Simulation summary

Compound	Symmetry	Functional	Result
AgPt(SO4)2	#12	r²SCAN	Bader volume averaged over Ag sites 19.7 Å3; Bader volume averaged over Pt sites 14.5 Å3; Bader volume averaged over S sites 3.8 Å3; Bader volume averaged over O sites 14.1 Å3
BaLaNiTe3	#63	r²SCAN+rVV10	Bader volume averaged over Ba sites 28.7 Å3; Bader volume averaged over La sites 22.9 Å3; Bader volume averaged over Ni sites 16.9 Å3; Bader volume averaged over Te sites 42.7 Å3
Ag7Sb9O25	#160	r²SCAN	Bader volume averaged over Ag sites 20.4 Å3; Bader volume averaged over Sb sites 9.5 Å3; Bader volume averaged over O sites 12.5 Å3
K2Y2ZrS6	#12	r²SCAN+rVV10	Bader volume averaged over K sites 21.5 Å3; Bader volume averaged over Y sites 14.3 Å3; Bader volume averaged over Zr sites 12.5 Å3; Bader volume averaged over S sites 33.4 Å3
Ti2Mn3Si4	#64	r²SCAN	Bader volume averaged over Ti sites 10.3 Å3; Bader volume averaged over Mn sites 12.5 Å3; Bader volume averaged over Si sites 15.3 Å3
Tl3SeI	#194	r²SCAN+rVV10	Bader volume averaged over Tl sites 32.7 Å3; Bader volume averaged over Se sites 30.5 Å3; Bader volume averaged over I sites 52.0 Å3
Cs3CrO4	#5	r²SCAN+U	Bader volume averaged over Cs sites 35.8 Å3; Bader volume averaged over Cr sites 7.9 Å3; Bader volume averaged over O sites 18.5 Å3
Cu2MoS4	P-42m	r²SCAN+rVV10	Bader volume averaged over Cu sites 13.2 Å3; Bader volume averaged over Mo sites 13.6 Å3; Bader volume averaged over S sites 27.1 Å3
rock-salt LuSe	-	r²SCAN	Bader volume averaged over Lu sites 15.1 Å3; Bader volume averaged over Se sites 28.9 Å3
TiNbMoPd	P4mm	r²SCAN	Bader volume averaged over Ti sites 10.4 Å3; Bader volume averaged over Nb sites 14.9 Å3; Bader volume averaged over Mo sites 18.9 Å3; Bader volume averaged over Pd sites 20.4 Å3
InTi3S6	P-3m1	r²SCAN+rVV10	Bader volume averaged over In sites 26.0 Å3; Bader volume averaged over Ti sites 8.7 Å3; Bader volume averaged over S sites 24.1 Å3
Sc3ZrNi4	#166	r²SCAN	Bader volume averaged over Sc sites 10.9 Å3; Bader volume averaged over Zr sites 14.3 Å3; Bader volume averaged over Ni sites 19.9 Å3
La4MgSn12	#229	r²SCAN	Bader volume averaged over La sites 24.2 Å3; Bader volume averaged over Mg sites 6.6 Å3; Bader volume averaged over Sn sites 30.4 Å3
Y6RuCl10	#2	r²SCAN+rVV10	Bader volume averaged over Y sites 15.9 Å3; Bader volume averaged over Ru sites 34.5 Å3; Bader volume averaged over Cl sites 32.6 Å3
VAu7	#225	r²SCAN	Bader volume averaged over V sites 11.3 Å3; Bader volume averaged over Au sites 18.2 Å3
Mg4Pd3In8	P-4m2	r²SCAN	Bader volume averaged over Mg sites 7.2 Å3; Bader volume averaged over Pd sites 25.6 Å3; Bader volume averaged over In sites 27.3 Å3
PtBi3	P21/m	r²SCAN+rVV10	Bader volume averaged over Pt sites 23.2 Å3; Bader volume averaged over Bi sites 29.3 Å3
C13H17BrO5S	#4	r²SCAN+rVV10	Bader volume averaged over C sites 9.2 Å3; Bader volume averaged over H sites 6.6 Å3; Bader volume averaged over O sites 16.3 Å3; Bader volume averaged over S sites 5.5 Å3; Bader volume averaged over Br sites 37.9 Å3
YAuGeTe3	Cmcm	r²SCAN+rVV10	Bader volume averaged over Y sites 15.9 Å3; Bader volume averaged over Au sites 23.3 Å3; Bader volume averaged over Ge sites 22.9 Å3; Bader volume averaged over Te sites 36.5 Å3
BaCaGe	#129	r²SCAN	Bader volume averaged over Ba sites 33.8 Å3; Bader volume averaged over Ca sites 16.1 Å3; Bader volume averaged over Ge sites 52.2 Å3
CaRh5Sb2	#71	r²SCAN	Bader volume averaged over Ca sites 13.9 Å3; Bader volume averaged over Rh sites 18.8 Å3; Bader volume averaged over Sb sites 19.1 Å3
FePd12In3	#123	r²SCAN	Bader volume averaged over Fe sites 10.8 Å3; Bader volume averaged over Pd sites 16.2 Å3; Bader volume averaged over In sites 14.6 Å3
La2PtCu3Ga4	#115	r²SCAN	Bader volume averaged over La sites 21.7 Å3; Bader volume averaged over Pt sites 23.9 Å3; Bader volume averaged over Cu sites 16.6 Å3; Bader volume averaged over Ga sites 17.2 Å3
Sc4CoNi2Au	#166	r²SCAN	Bader volume averaged over Sc sites 10.9 Å3; Bader volume averaged over Co sites 20.9 Å3; Bader volume averaged over Ni sites 20.7 Å3; Bader volume averaged over Au sites 27.7 Å3